Relaxed structures from a DFT study of these cases:
- solid Ce(C13H32N3Si2)2(C6H16NSi) (C13H32N3Si2 has SMILES CC(C)N=C([N-]C(C)C)N([Si](C)(C)C)[Si](C)(C)C, C6H16NSi has SMILES CC(C)[N-][Si](C)(C)C); molecular crystal
- gaseous Ce(C13H32N3Si2)2(C6H16NSi) (C13H32N3Si2 has SMILES CC(C)N=C([N-]C(C)C)N([Si](C)(C)C)[Si](C)(C)C, C6H16NSi has SMILES CC(C)[N-][Si](C)(C)C)

They can include metastable forms, forms that only their symmetry keeps from distorting, and reference structures, such as a clean host or a free molecule. Many lattices were held, and may come from another functional.

The crystal (Ce(C13H32N3Si2)2(C6H16NSi)), relaxed in rev-vdW-DF2 with the lattice free:
{"group": "P2_1/c", "cell": {"a": 16.087, "b": 15.694, "c": 18.681, "beta": 98.2}, "sites": [["C", "4e", 0.0121, 0.669, 0.7429], ["C", "4e", 0.0202, 0.1225, 0.3666], ["C", "4e", 0.0601, 0.742, 0.5455], ["C", "4e", 0.0608, 0.5081, 0.591], ["C", "4e", 0.0614, 0.1189, 0.1721], ["C", "4e", 0.0973, 0.7111, 0.7684], ["C", "4e", 0.1041, 0.569, 0.0356], ["C", "4e", 0.1067, 0.0749, 0.1155], ["C", "4e", 0.1276, 0.6849, 0.8469], ["C", "4e", 0.1398, 0.1895, 0.5808], ["C", "4e", 0.1405, 0.5123, 0.2476], ["C", "4e", 0.1748, 0.2002, 0.919], ["C", "4e", 0.1928, 0.7397, 0.6796], ["C", "4e", 0.2271, 0.018, 0.9593], ["C", "4e", 0.2597, 0.0849, 0.1182], ["C", "4e", 0.2617, 0.0644, 0.3422], ["C", "4e", 0.2722, 0.2411, 0.7038], ["C", "4e", 0.2788, 0.641, 0.3036], ["C", "4e", 0.2913, 0.5298, 0.1708], ["C", "4e", 0.2953, 0.7015, 0.5263], ["C", "4e", 0.2989, 0.7463, 0.096], ["C", "4e", 0.3211, 0.554, 0.9678], ["C", "4e", 0.3224, 0.1727, 0.5598], ["C", "4e", 0.3598, 0.1545, 0.9432], ["C", "4e", 0.3913, 0.7314, 0.1272], ["C", "4e", 0.4139, 0.079, 0.1297], ["C", "4e", 0.4237, 0.6468, 0.8162], ["C", "4e", 0.4345, 0.6983, 0.8866], ["C", "4e", 0.4462, 0.0671, 0.4126], ["C", "4e", 0.4629, 0.0129, 0.0921], ["C", "4e", 0.4645, 0.1037, 0.2029], ["C", "4e", 0.4902, 0.1197, 0.7027], ["Ce", "4e", 0.2688, 0.57, 0.7111], ["H", "4e", 0.0038, 0.7484, 0.5049], ["H", "4e", 0.0039, 0.635, 0.3505], ["H", "4e", 0.0058, 0.5036, 0.43], ["H", "4e", 0.0113, 0.062, 0.3367], ["H", "4e", 0.0123, 0.1864, 0.8132], ["H", "4e", 0.0186, 0.599, 0.7454], ["H", "4e", 0.0349, 0.1875, 0.7223], ["H", "4e", 0.0432, 0.1702, 0.3309], ["H", "4e", 0.0508, 0.6875, 0.5806], ["H", "4e", 0.0526, 0.5643, 0.9899], ["H", "4e", 0.0598, 0.0762, 0.2188], ["H", "4e", 0.0633, 0.5523, 0.6372], ["H", "4e", 0.0702, 0.112, 0.4128], ["H", "4e", 0.083, 0.7057, 0.8831], ["H", "4e", 0.0888, 0.7188, 0.2662], ["H", "4e", 0.0896, 0.2288, 0.5981], ["H", "4e", 0.0903, 0.5401, 0.5486], ["H", "4e", 0.0936, 0.1777, 0.1925], ["H", "4e", 0.0952, 0.5412, 0.2795], ["H", "4e", 0.1048, 0.02, 0.7006], ["H", "4e", 0.1056, 0.1177, 0.0681], ["H", "4e", 0.1099, 0.5061, 0.0621], ["H", "4e", 0.1114, 0.1881, 0.9326], ["H", "4e", 0.1134, 0.7268, 0.5168], ["H", "4e", 0.1232, 0.1756, 0.5227], ["H", "4e", 0.1328, 0.6148, 0.8511], ["H", "4e", 0.1408, 0.1284, 0.6102], ["H", "4e", 0.1597, 0.0074, 0.9611], ["H", "4e", 0.1626, 0.5816, 0.0132], ["H", "4e", 0.1743, 0.1839, 0.8614], ["H", "4e", 0.1751, 0.0377, 0.7812], ["H", "4e", 0.1872, 0.2309, 0.4243], ["H", "4e", 0.1898, 0.712, 0.8667], ["H", "4e", 0.2011, 0.0298, 0.3333], ["H", "4e", 0.2258, 0.2217, 0.2288], ["H", "4e", 0.2304, 0.6872, 0.5022], ["H", "4e", 0.2376, 0.6615, 0.3427], ["H", "4e", 0.2403, 0.5019, 0.4055], ["H", "4e", 0.2523, 0.1171, 0.3794], ["H", "4e", 0.2571, 0.501, 0.1214], ["H", "4e", 0.2629, 0.524, 0.4997], ["H", "4e", 0.2684, 0.6839, 0.0831], ["H", "4e", 0.2703, 0.1749, 0.7235], ["H", "4e", 0.2716, 0.0949, 0.2907], ["H", "4e", 0.273, 0.6035, 0.9532], ["H", "4e", 0.2943, 0.5052, 0.0004], ["H", "4e", 0.3018, 0.165, 0.5013], ["H", "4e", 0.3152, 0.6968, 0.2902], ["H", "4e", 0.3195, 0.0225, 0.7058], ["H", "4e", 0.3236, 0.594, 0.3309], ["H", "4e", 0.3265, 0.7355, 0.486], ["H", "4e", 0.3271, 0.1087, 0.584], ["H", "4e", 0.3285, 0.6403, 0.5381], ["H", "4e", 0.3348, 0.2329, 0.2235], ["H", "4e", 0.343, 0.568, 0.1549], ["H", "4e", 0.3531, 0.1404, 0.8847], ["H", "4e", 0.3728, 0.7187, 0.8993], ["H", "4e", 0.3743, 0.5837, 0.0026], ["H", "4e", 0.3791, 0.2217, 0.9503], ["H", "4e", 0.3858, 0.2007, 0.567], ["H", "4e", 0.3969, 0.692, 0.7724], ["H", "4e", 0.3977, 0.695, 0.1781], ["H", "4e", 0.4055, 0.1368, 0.0954], ["H", "4e", 0.4112, 0.1147, 0.9702], ["H", "4e", 0.4237, 0.7069, 0.6386], ["H", "4e", 0.4244, 0.6967, 0.0885], ["H", "4e", 0.4278, 0.5066, 0.5397], ["H", "4e", 0.4341, 0.156, 0.2287], ["H", "4e", 0.4346, 0.1106, 0.4565], ["H", "4e", 0.4482, 0.1751, 0.7042], ["H", "4e", 0.4599, 0.074, 0.6623], ["H", "4e", 0.4609, 0.1058, 0.3668], ["H", "4e", 0.465, 0.6592, 0.932], ["H", "4e", 0.4693, 0.049, 0.2402], ["H", "4e", 0.4715, 0.6244, 0.3036], ["H", "4e", 0.4733, 0.7444, 0.3827], ["H", "4e", 0.4746, 0.5448, 0.6259], ["H", "4e", 0.4756, 0.5383, 0.4174], ["H", "4e", 0.4969, 0.0884, 0.756], ["H", "4e", 0.4975, 0.529, 0.0676], ["N", "4e", 0.159, 0.6855, 0.7226], ["N", "4e", 0.1639, 0.6739, 0.1679], ["N", "4e", 0.193, 0.0551, 0.1458], ["N", "4e", 0.2534, 0.155, 0.0683], ["N", "4e", 0.2562, 0.708, 0.6478], ["N", "4e", 0.3324, 0.0444, 0.1399], ["N", "4e", 0.366, 0.5753, 0.8163], ["Si", "4e", 0.0788, 0.6563, 0.0981], ["Si", "4e", 0.2177, 0.5922, 0.2206], ["Si", "4e", 0.2466, 0.2405, 0.6024], ["Si", "4e", 0.2558, 0.1329, 0.9756], ["Si", "4e", 0.3533, 0.5047, 0.8836]]}

A free molecule (32 C, 1 Ce, 80 H, 7 N and 5 Si atoms), relaxed in rev-vdW-DF2:
125
pbc="F F F"
H -4.248 0.494 1.196
H -5.332 -0.663 0.373
H -4.018 0.133 -0.531
H -3.112 -2.079 -1.29
H -4.425 -2.922 -0.43
H -2.718 -3.356 -0.116
H 1.562 -2.889 2.89
H 2.709 -1.88 3.817
H 2.615 -1.728 2.045
H 2.224 0.762 2.262
H 2.315 0.631 4.038
H 0.893 1.387 3.266
H 3.379 -1.064 -2.191
H 3.167 0.151 -3.467
H 4.774 -0.082 -2.726
H 3.906 1.437 0.613
H 3.865 -0.3 0.22
H 5.219 0.707 -0.355
H -2.419 1.822 0.084
H -2.784 3.547 -0.194
H -1.279 3.068 0.64
H -1.757 2.318 -3.61
H -3.045 3.143 -2.687
H -2.729 1.406 -2.433
H -3.676 -1.921 1.737
H 0.386 -0.959 4.028
H 3.65 1.98 -1.839
H -0.795 3.698 -1.729
H -4.998 -0.341 3.148
H -5.044 0.536 4.693
H -4.939 -1.237 4.682
H -2.501 -1.131 6.528
H -2.661 0.635 6.552
H -1.1 -0.105 6.123
H -1.178 1.735 3.678
H -2.848 2.294 3.931
H -2.384 1.531 2.389
H -4.23 -3.536 3.856
H -3.712 -3.106 5.507
H -3.359 -4.719 4.862
H -2.143 -4.33 1.767
H -1.029 -5.212 2.839
H -0.444 -3.819 1.899
H 0.54 -3.162 4.944
H -0.557 -4.363 5.659
H -0.68 -2.656 6.135
H 2.06 1.469 -4.608
H 1.164 2.497 -5.75
H 0.302 1.677 -4.428
H -0.843 4.548 -3.903
H 0.248 5.234 -5.124
H 0.243 5.89 -3.474
H 3.381 5.429 -3.6
H 3.155 4.718 -5.209
H 4.004 3.795 -3.945
H 4.55 3.479 -0.264
H 4.405 5.215 0.079
H 4.544 4.652 -1.601
H 0.536 4.089 1.145
H 2.186 4.237 1.792
H 1.637 2.69 1.106
H 1.999 6.539 -1.925
H 1.939 6.742 -0.164
H 0.507 6.14 -1.033
H -0.737 -4.811 -0.635
H 0.701 -5.587 0.09
H 0.541 -5.482 -1.682
H 2.795 -4.239 -1.917
H 2.991 -4.495 -0.158
H 3.131 -2.854 -0.851
H -0.756 -5.136 -3.656
H -1.529 -3.993 -4.775
H -2.043 -4.057 -3.069
H -1.664 -0.983 -3.224
H -0.915 -1.053 -4.821
H -0.055 -0.254 -3.503
H 2.336 -2.265 -4.36
H 1.245 -3.024 -5.551
H 2.054 -4.021 -4.322
H 0.955 -3.177 0.299
N -1.883 -1.438 3.315
N 1.581 3.266 -1.933
N -1.972 -0.983 0.925
N 0.045 -0.84 1.957
N 1.92 0.978 -1.173
N -0.212 1.694 -1.456
N 0.518 -2.627 -1.672
C -4.292 -0.307 0.443
C -3.404 -2.521 -0.32
C 2.018 -1.889 2.959
C 1.632 0.579 3.175
C 3.69 -0.06 -2.524
C 4.133 0.698 -0.171
C -1.975 2.798 -0.167
C -2.251 2.381 -2.629
C -3.34 -1.46 0.788
C 0.952 -0.793 3.092
C 3.348 0.988 -1.455
C -1.25 2.713 -1.516
C -4.595 -0.326 4.171
C -2.192 -0.207 6.016
C -2.234 1.498 3.478
C -3.422 -3.651 4.596
C -1.302 -4.21 2.467
C -0.493 -3.327 5.284
C 1.236 2.193 -4.692
C 0.164 4.962 -4.058
C 3.168 4.488 -4.131
C 4.103 4.418 -0.621
C 1.581 3.783 0.99
C 1.607 6.098 -0.996
C 0.35 -4.948 -0.736
C 2.588 -3.809 -0.923
C -1.17 -4.119 -3.739
C -0.697 -1.12 -3.742
C 1.571 -3.046 -4.497
C -1.271 -1.087 2.063
C 1.095 1.977 -1.526
Si -2.719 -0.159 4.209
Si -1.759 -3.1 3.906
Si 1.519 3.72 -3.643
Si 2.22 4.346 -0.682
C 1.076 -3.594 -0.74
Si 0.108 -2.786 -3.328
Ce 0.087 -0.639 -0.527

A free molecule (32 C, 1 Ce, 80 H, 7 N and 5 Si atoms), relaxed in rev-vdW-DF2:
125
pbc="F F F"
H -3.297 2.778 -0.598
H -3.031 4.405 0.094
H -2.46 2.955 0.962
H -0.129 3.956 1.074
H -0.676 5.394 0.173
H 0.716 4.436 -0.411
H 2.588 0.468 -3.719
H 2.226 -1.11 -4.471
H 2.584 -1.011 -2.729
H 0.428 -2.174 -2.151
H 0.067 -2.35 -3.89
H -1.126 -1.588 -2.796
H 3.472 -1.608 1.642
H 2.734 -2.331 3.086
H 3.874 -3.285 2.106
H 2.876 -2.643 -0.705
H 3.174 -4.288 -0.088
H 1.593 -3.871 -0.81
H -2.988 -1.267 -0.326
H -2.962 0.414 0.263
H -4.351 -0.638 0.645
H -4.026 -0.147 3.114
H -2.646 0.914 2.728
H -2.445 -0.41 3.898
H -1.381 3.969 -1.739
H 0.106 0.149 -4.142
H 1.477 -3.948 1.706
H -2.859 -2.084 2.057
H -3.615 3.853 -2.589
H -4.404 3.51 -4.143
H -2.978 4.568 -4.088
H -1.973 2.679 -6.38
H -3.373 1.62 -6.135
H -1.729 0.942 -6.058
H -2.748 -0.287 -3.47
H -4.241 0.664 -3.288
H -3.009 0.688 -2.004
H -0.557 5.448 -3.872
H -1.001 4.79 -5.468
H 0.61 5.487 -5.216
H 1.719 4.191 -2.244
H 2.805 4.007 -3.64
H 2.382 2.591 -2.649
H 1.618 1.39 -5.577
H 1.943 3.004 -6.245
H 0.371 2.227 -6.53
H 1.037 -1.686 4.07
H 0.478 -2.153 5.694
H -0.495 -1.049 4.698
H -3.113 -2.652 4.436
H -2.362 -3.366 5.88
H -3.008 -4.421 4.605
H 1.179 -5.01 4.119
H -0.353 -5.918 4.162
H 0.202 -5.054 5.608
H 0.784 -5.722 0.305
H -0.522 -6.914 0.468
H 0.387 -6.393 1.904
H -2.795 -3.474 -0.413
H -1.97 -4.849 -1.186
H -1.081 -3.338 -0.879
H -2.594 -6.05 2.933
H -3.228 -6.284 1.295
H -3.643 -4.809 2.201
H 3.368 -0.41 -0.215
H 4.688 0.547 -0.909
H 3.013 1.065 -1.18
H 5.244 2.825 -0.001
H 4.361 3.504 1.39
H 3.552 3.384 -0.192
H 3.46 4.173 3.389
H 1.94 4.226 4.301
H 1.936 4.532 2.544
H -0.385 2.354 2.656
H -0.015 2.077 4.356
H -0.041 0.702 3.254
H 2.877 0.066 4.338
H 2.865 1.516 5.376
H 4.177 1.272 4.205
H 4.472 1.008 1.53
N -0.699 2.296 -3.357
N -0.81 -3.358 2.224
N -0.674 2.159 -0.926
N 0.395 0.531 -2.093
N 0.867 -2.045 1.04
N -1.097 -1.036 1.579
N 2.405 1.5 1.453
C -2.587 3.405 -0.038
C -0.274 4.373 0.063
C 2.083 -0.498 -3.566
C -0.053 -1.687 -3.017
C 3.061 -2.543 2.058
C 2.414 -3.496 -0.179
C -3.256 -0.617 0.521
C -2.935 -0.125 2.956
C -1.232 3.492 -0.752
C 0.591 -0.316 -3.262
C 1.899 -3.062 1.198
C -2.537 -1.055 1.804
C -3.426 3.661 -3.655
C -2.342 1.819 -5.799
C -3.156 0.663 -3.093
C -0.181 4.883 -4.74
C 1.989 3.525 -3.077
C 1.166 2.371 -5.783
C 0.147 -1.941 4.663
C -2.475 -3.477 4.788
C 0.148 -5.001 4.508
C -0.044 -6.046 0.952
C -1.841 -4.02 -0.47
C -2.835 -5.528 1.995
C 3.698 0.624 -0.432
C 4.258 2.88 0.491
C 2.389 3.921 3.341
C 0.257 1.762 3.335
C 3.093 1.146 4.363
C -0.332 1.661 -2.121
C -0.345 -2.147 1.606
Si -2.362 2.133 -3.943
Si 0.536 3.221 -4.224
Si -0.768 -3.438 3.993
Si -1.341 -4.701 1.204
C 3.732 1.48 0.841
Si 2.106 2.073 3.045
Ce 0.607 0.401 0.395
